CH$_{3}$CCHC(CH$_{2}$)O on Co/Si-terminated CoSi(100) in the presence of preadsorbed silicon (15.4 × 10¹⁴ atoms/cm²), 1.17 nm² cell by rev-vdW-DF2 (remark: this method missed its lab check on clean surfaces; the surface itself rearranges) => formation energy relative to CH$_{4}$(g), H$_{2}$O(g) and H$_{2}$(g) 4.16 eV, ΔΔE_ads vs. clean surface (positive = weaker binding) -0.26 eV
densified SiO$_{2}$ glass, reaction Si-O + HF → Si-F + H-O of one molecule with one Si-O bond, at one 1.64 Å bond picked for a low product, with the attacked Si bonded to 4 O, and the leaving O to 2 Si at an angle of 123° to the bond by r2SCAN+rVV10 (remark: barely checked against measurements; the glass is a bond-switching model; probably about 0.2 eV too low, to judge by coupled cluster on molecules; a higher saddle may lie on the way) => transition-state energy relative to the gas-phase molecule and pristine glass 0.52 eV, activation barrier ΔE‡ referenced to the molecule's most stable precursor state at the bond 0.50 eV